With RPBE, we obtain for Ta migration by the vacancy mechanism in fcc Ir [Fm-3m] (path: the lowest for long-range travel, on Ir's site, paired with a vacancy of Ir) (remark: a rival form or path lies close; the same calculation in PBEsol missed its lab check) a lowest eigenvalue of the saddle-point elastic dipole tensor relative to the orientation-averaged ground state (positive for lattice expansion) of -3.9 eV, an intermediate principal value of the saddle-point elastic dipole tensor relative to the orientation-averaged ground state (positive = expansive) of 6.3 eV and a maximum eigenvalue of the elastic dipole difference P_saddle − ⟨Pgs⟩, with ⟨ ⟩ the average over orientations (positive = expansive) of 19.3 eV.
With transition-state theory on r2SCAN+rVV10, we obtain for the reaction [C5H7O2]* + Hf(NO3)4 → NO3* + [C5H7O2]Hf(NO3)3 at a full inhibitor layer of acetylacetone (enol) (bound by Hacac + NH2* → C5H7O2* + NH3; 3.4 per nm²) on amorphous Si3N4 with 4.3×10¹⁴ cm⁻² NH2 and 4.3×10¹⁴ cm⁻² NH (1.16 nm² supercell, gas pressure 10 Pa) (remark: not checked against measurements; a higher saddle may lie on the way; from a constrained structure, not a true saddle; its edge-sharing tetrahedra may be unusually reactive; one patch of a glass that a learned potential made; the slab has a lower form; with estimated vibrations) a common logarithm of the net per-site reaction rate in s⁻¹ at 150 °C, competition from other reactions ignored of -39.1, a common logarithm of the net per-site reaction rate in s⁻¹ at 250 °C, competition from other reactions ignored of -30.4 and a common logarithm of the net per-site reaction rate in s⁻¹ at 350 °C, competition from other reactions ignored of -26.1.
Calculations on a silicon vacancy defect neighboring phosphorus substituting for silicon in 4H-SiC (4H polytype, charge -3, on the Si site with 4 C at 1.88 to 1.89 Å and the Si site with 4 C at 1.89 to 1.90 Å, atom: C with 1 P at 1.69 Å and 2 Si at 1.81 Å, 1.7 Å from the defect) with HSE06 ΔSCF on r2SCAN geometries (remark: such values missed their lab check) yield a C 1s core-level shift relative to the same site in the perfect crystal of -2.14 eV and a C 1s core-level binding energy shift relative to the average over C sites in the perfect crystal of -2.17 eV.
Calculations on CH2CHOH(ads) on Ru(0001) with rev-vdW-DF2 (remark: this method missed its lab check on binding energies) yield a ΔG of adsorption at 200 °C and a pressure of 10 Pa, harmonic adsorbate model of -0.22 eV, a ΔG of adsorption at 300 °C and a pressure of 10 Pa, harmonic adsorbate model of 0.05 eV and a ΔG of adsorption at 400 °C and a pressure of 10 Pa, harmonic adsorbate model of 0.33 eV.
With r2SCAN+rVV10, we obtain for the reaction O-H* + MoO2Br2 → O-MoO2Br* + HBr on amorphous Al2O3 with 7.2 OH per nm² (1.11 nm² cell) (remark: one patch of a glass that a learned potential made; other bonds change too; the slab has a lower form) a H–Br separation at the saddle point for the bond that forms of 1.72 angstrom, a Mo–O separation at the saddle point for the bond that forms of 1.90 angstrom, an O–H separation at the saddle point for the bond that breaks of 1.20 angstrom, a Mo–Br separation at the saddle point for the bond that breaks of 3.45 angstrom, a lower bound on ν_imag of the transition state of 439 cm^-1 and a zero-point energy of the transition state less that of the separated reactants of -0.08 eV.
Calculations on HCO_ad → CH_ad + O_ad on IrSi (011) (Si-terminated, axes b < a < c) with RPBE//rev-vdW-DF2 yield an activation barrier relative to the adsorbed reactant of 1.22 eV.
Calculations on a 7-layer stack of MoSe2 in AbA BcB CaC AbA BcB CaC AbA stacking (sites lettered from the bottom, anions in capitals) with HSE06 on r2SCAN+rVV10 geometries (remark: not checked against measurements) yield an avg. ESP at layer 2 atoms minus avg. ESP at layer 1 atoms (bottom-up numbering) of -38.5 mV, an avg. ESP at layer 3 atoms minus avg. ESP at layer 2 atoms (bottom-up numbering) of -47.9 mV, an avg. ESP at layer 4 atoms minus avg. ESP at layer 3 atoms (bottom-up numbering) of -48.6 mV, an avg. ESP at layer 5 atoms minus avg. ESP at layer 4 atoms (bottom-up numbering) of -48.7 mV, an avg. ESP at layer 6 atoms minus avg. ESP at layer 5 atoms (bottom-up numbering) of -48.6 mV and an avg. ESP at layer 7 atoms minus avg. ESP at layer 6 atoms (bottom-up numbering) of -54.4 mV.
Calculations on 4-atom Ru cluster supported on α-cristobalite SiO2(101) with a single-silanol density of 4.9 nm⁻² (adsorption only, no surface reaction) with r2SCAN+rVV10 (remark: this method missed its lab check; rests on an intact structure that is metastable against reacting with the surface; the flat form isn't level) yield an energy of the heaped or upright form less the flat-lying form of -0.31 eV.
Calculations on a Zn atom (bonded to 5 O and 1 H; to 5 O without the defect; 1.84 Å from the defect) at an O vacancy holding two H (charge 0; as two H on metals; the missing O was bonded to 1 In and 2 Ga; nearest metals Ga at 2.0 Å, Ga at 2.0 Å, In at 2.4 Å, Zn at 2.9 Å and Zn at 3.0 Å) in a-InGaZnO4 with r²SCAN (remark: such values missed their lab check; a learned potential made the glass) yield a C_Q(⁶⁷Zn) of -15.2 MHz and an EFG asymmetry parameter η of 0.28.
With ωB97M-V//ωB97X-D3(BJ), we obtain for the gas-phase ion-pair formation e⁻ + SiMe3(SH) → SiMe2(SH)⁺ + CH3⁻ + e⁻ (remark: not checked against measurements) a 0 K thermochemical limit for the reaction of 10.05 eV.
With r2SCAN+rVV10, we obtain for the reaction P=O + HF → P(F)-OH of one molecule with one P=O bond in phosphorus-doped oxide (PSG) with 1 P per 8 Si (Si32P4O74 cell) (at one 1.45 Å bond picked as typical, with the attacked P bonded to O at 1.45, O at 1.55, O at 1.55 and O at 1.59 Å, and the double bond's O to 1 P, in the product) (remark: the glass is a bond-switching model) a Bader charge on the attacked P atom of 3.82 e, a Bader atomic charge of O in the double bond of -1.42 e, an AIM charge on the fluorine atom from the reactant molecule of -0.82 e and an atoms-in-molecules (AIM) net charge of the transferred hydrogen of 0.67 e.
With scalar-relativistic r2SCAN, we obtain for an isolated neutral La–Lu atom pair (state: lowest found, energy reference: free atoms) (remark: not checked against measurements) a pair potential V(r) at r = 0.9 Å of 460.9 eV and a pair potential V(r) at r = 1 Å of 291.2 eV.
With r2SCAN+rVV10//rev-vdW-DF2, we obtain for Cu(CH3N(CH3)CH2C(CH3)O)(dmap) adsorbed on Cu(111) (dmap: 1-dimethylamino-2-propoxide) (remark: the same calculation in rev-vdW-DF2 missed its lab check) a formation energy relative to Cu(s), CH4(g), H2O(g), NH3(g) and H2(g) of 9.32 eV.
With ωB97X-D3(BJ), we obtain for the transition state of the gas-phase reaction RuCp2 + SiH(OSiH3)3 → RuHCp + Si(OSiH3)3(cyclo[CHCHCHCHCH]) (singlet path, step 1 of 2; second reactant: a molecular model of a hydride; surface modeled: silica) a r(Si–C) for the bond made in the reaction of 3.23 angstrom and a silicon-carbon bond order from Mayer analysis for the bond that the reaction forms of 0.05.
Calculations on the reaction H2(g) + Cl* → H* + HCl(g) (exchange with a surface group; the two bonds swap partners) at a surface Si atom on Cl-covered Si(001)-2×1, strained by +3.0% in its plane (2.51 nm² cell) with transition-state theory on r2SCAN+rVV10 (remark: not checked against measurements) yield a log10 of the number of barrier crossings per second per free site from the gas at 1 Torr, 400 °C of -9.9, a log10 of the number of barrier crossings per second per free site from the gas at 1 Torr, 600 °C of -6.6, a log10 of the number of barrier crossings per second per free site from the gas at 1 Torr, 800 °C of -4.6 and a log10 of the number of barrier crossings per second per free site from the gas at 1 Torr, 1000 °C of -3.1.
With r2SCAN on r2SCAN+rVV10 geometries, we obtain for a C atom (bonded to H and 2 C, and to W of the surface; C-C 1.45 to 1.46 Å, C-surface W 2.19 Å; one of 2 alike) of intact adsorbed pyridine on pristine tungsten (110) substrate (at a coverage of 0.88/nm²) a net Bader charge of the carbon atom in the ground state of -0.21 e, an atoms-in-molecules (AIM) charge on C with the core vacancy present and its charge counted of -1.26 e and an adsorbate's uptake of Bader electrons in response to core ionisation (overstates the charge transfer) of 0.84.